Simulation summary

(101)-oriented Co2 Cr1 Mg1 P2 surface (P2$_1$/m, No. 11) by r2SCAN -> WF 3.79 eV
Ir1 Nb1 Ni1 (Pnma, No. 62) by r2SCAN -> net magnetic moment μ 0.00 Bohr magnetons per atom
α-V$_2$O$_5$ by r²SCAN+D4 -> modulus of rigidity 38 GPa, Young's modulus E 98 GPa
Ba2 C1 N2 O3 Si1 (P$\bar{6}$2m, No. 189) by PBE0 -> calculated lowest direct bandgap 5.26 eV, calculated E$_{gap}$ with SO coupling 5.25 eV, volumetric mass density 3.88 g/cm3, decomposition energy ΔE$_d$ (compound minus competing phases) 4 meV atom⁻¹
Ir1 Ni2 Rh2 (C2/m, No. 12) by LDA -> formation energy from the elements 0.00 eV per atom
Pt1 Sn1 Zr1 (F$\bar{4}$3m, No. 216), temperature: 900, bands: hse06, carriers: holes, doping: 19 by strained cells' stresses (r²SCAN) -> longitudinal elastic constant c$_l$ (input to AMSET) 240 GPa
(100)-oriented La1 O1 S1 surface (Cmce, No. 64) by r2SCAN (remark: may be polar) -> specific surface energy 1.78 J m⁻²
La2AlI3 (P21/c) by r2SCAN (remark: the magnetic order is undecided) -> highest magnetic moment on any atom 0.09 Bohr magnetons, μ_0M_s 0.01 T, absolute spin polarisation at the Fermi level 16 %, magnetic energy difference ΔE = E$_{other}$ − E$_{FM}$ (lowest-energy other order) 0.0 meV per magnetic atom